Al3Hf3Rh2 in P-62m, no. 189 by PBEsol -> electronic DOS in a window of about ±0.4 eV centered on the Fermi energy 0.507 states/eV per atom
CoTi3 in Cmcm, no. 63, neutral oxygen in an interstitial position, 24-site supercell by HSE06 -> electronic DOS in a window of about ±0.4 eV centered on the Fermi energy 0.694 states/eV per atom
Al2CuPt3 in P4/mmm, no. 123, silver-for-copper substitution, substituted fraction x = 1/4 by PBEsol -> electronic DOS in a window of about ±0.4 eV centered on the Fermi energy 0.306 states/eV per atom
Al4Co2CuRu in C2/m, no. 12, manganese-for-cobalt substitution, substituted fraction x = 1/8 by r2SCAN+rVV10 -> electronic DOS in a window of about ±0.4 eV centered on the Fermi energy 0.397 states/eV per atom
CaIn2SnTe4 in P2/m, no. 10, neutral calcium self-interstitial, 32-site supercell by r2SCAN+SOC -> electronic DOS in a window of about ±0.4 eV centered on the Fermi energy 0.342 states/eV per atom
Al4GaPt in Fddd, no. 70, neutral platinum self-interstitial, 24-site supercell by WC -> electronic DOS in a window of about ±0.4 eV centered on the Fermi energy 0.217 states/eV per atom
Mg3Pt12W in P4/mmm, no. 123, neutral vacant platinum site (site 5 of 5), 32-site supercell by r2SCAN+SOC -> electronic DOS in a window of about ±0.4 eV centered on the Fermi energy 0.649 states/eV per atom
Ni4Si in I4/m, Zn substituting for Ni, 25% Zn by HSE06 -> electronic DOS in a window of about ±0.4 eV centered on the Fermi energy 0.290 states/eV per atom
PtIn2 in Fm-3m, Na substituting for In, 1 in 16 by r²SCAN -> electronic DOS in a window of about ±0.4 eV centered on the Fermi energy 0.364 states/eV per atom
AlCuScZn in F-43m, no. 216 by HSE06 -> electronic DOS in a window of about ±0.4 eV centered on the Fermi energy 0.247 states/eV per atom
As6Ba3Ir3NiRu2 in F222, no. 22 by r2SCAN+rVV10 -> electronic DOS in a window of about ±0.4 eV centered on the Fermi energy 0.546 states/eV per atom
Ca5Ga3 in Fmmm, Ba substituting for Ca (4-fold site), 1 in 20 by N12 -> electronic DOS in a window of about ±0.4 eV centered on the Fermi energy 0.820 states/eV per atom
In5N3P2 in R3m, no. 160, neutral vacant phosphorus site (site 1 of 2), 30-site supercell by LDA -> electronic DOS in a window of about ±0.4 eV centered on the Fermi energy 0.149 states/eV per atom
ordered In2.5Ga0.5N2As in Cm, no. 8, neutral vacant indium site (site 2 of 5), 24-site supercell by r²SCAN -> electronic DOS in a window of about ±0.4 eV centered on the Fermi energy 0.183 states/eV per atom
PtAu in P63/mmc, (10-10) surface, 14.5 Å film by MVS -> electronic DOS in a window of about ±0.4 eV centered on the Fermi energy 0.592 states/eV per atom
La2Sc in Immm, no. 71 by r²SCAN -> electronic DOS in a window of about ±0.4 eV centered on the Fermi energy 1.522 states/eV per atom
Al2B2Fe in P4/mbm, no. 127, cadmium-for-aluminum substitution, substituted fraction x = 1/16 by HSE06 -> electronic DOS in a window of about ±0.4 eV centered on the Fermi energy 0.183 states/eV per atom, spin polarization near E_F -20.18 %, total spin moment m_s of the cell 9.673 μ_B, max. atomic spin moment m_s 1.687 μ_B
AgAu2InSb2 in P-4m2, no. 115, lead-for-silver substitution, substituted fraction x = 1/4 by r²SCAN -> electronic DOS in a window of about ±0.4 eV centered on the Fermi energy 0.344 states/eV per atom
Hf2P5Ti2 in C2/m, no. 12 by PBEsol -> electronic DOS in a window of about ±0.4 eV centered on the Fermi energy 0.399 states/eV per atom, alloy formation enthalpy from the I4/m parent compounds Ti4P5 and Hf4P5 24.95 meV per atom
CSi2 in I-4m2, no. 119, arsenic-for-silicon substitution (next to 4 C), substituted fraction x = 1/20 by r2SCAN+SOC -> electronic DOS in a window of about ±0.4 eV centered on the Fermi energy 0.144 states/eV per atom
CaYZn4 in Immm, no. 71 by r2SCAN+rVV10+SOC -> electronic DOS in a window of about ±0.4 eV centered on the Fermi energy 0.560 states/eV per atom
Y4AsP2Se in P2/m, S substituting for Se, 1 in 4 by HSE06 -> electronic DOS in a window of about ±0.4 eV centered on the Fermi energy 0.198 states/eV per atom
FeNb6Sn2 in P31m, no. 157, gallium-for-tin substitution, substituted fraction x = 1/6 by r²SCAN -> electronic DOS in a window of about ±0.4 eV centered on the Fermi energy 0.695 states/eV per atom
NbSe2 in P-6m2, no. 187, silicon-for-selenium substitution (site 4 of 4), substituted fraction x = 1/24 by rVV10 -> electronic DOS in a window of about ±0.4 eV centered on the Fermi energy 0.754 states/eV per atom